DFT results

At the r2SCAN on r2SCAN+rVV10 geometries level, a free-standing (001) film of 8 cation layers cut from polar orthorhombic (Pca21) ZrO2 (polar axis c, 1×2 cell, with 1 × (O²⁻ added on the positive face and O²⁻ taken off on the negative face) per 53 Å² cell) (remark: not checked against measurements; rough, as the bare film leaves this phase) shows a total-energy difference from the pristine slab per charge pair introduced at the surfaces (negative = stabilizing) of 2.484 eV. At the one-shot HSE06 on r2SCAN+rVV10 orbitals and geometries level, a freestanding (111)-oriented HfO2 thin film 3 cation layers thick, cut from the ferroelectric orthorhombic Pca2_1 phase (polar axis ∥ c, double-sided H2O adsorption at 4 per 45 Å² per face) (remark: the same calculation in r2SCAN+rVV10 missed its lab check; includes the effect of the field from its faces' net charge) shows an adsorption energy per H2O relative to the bare film (negative if favorable) of -1.006 eV.